{"compound": "(101) surface of α-cristobalite SiO2 with a single-silanol density of 4.9 nm⁻²", "system": "C atom (in C5H7NiO2; bonded to 3 H and C; one of 2 alike) of the adsorbed product of the step O-H* + Ni(acac)2 → O-Ni(acac)* + Hacac, coverage = 0.61/nm2", "method": "PBEsol ΔSCF on r²SCAN+rVV10 geometries", "remark": "its lab check passed, but had no case like this; the product may have lower forms", "binding energy Eb of the carbon 1s level with respect to the vacuum level of the surface without adsorbates (calibrated to one measured line) [eV]": 290.71}
{"compound": "fluorinated monoclinic HfO2(001), with 7.6 bridging F per nm²", "system": "C atom (bonded to 3 H and N; one of 4 alike) of intact adsorbed SiMe2(NMe2)2, coverage 0.95 per nm²", "method": "HSE06 ΔSCF on r²SCAN+rVV10 geometries", "remark": "its lab check passed, but had no case like this; one of several forms of this termination; the surface is metastable, as it has a lower form", "binding energy Eb of the carbon 1s level with respect to the vacuum level of the surface without adsorbates (calibrated to one measured line) [eV]": 291.34}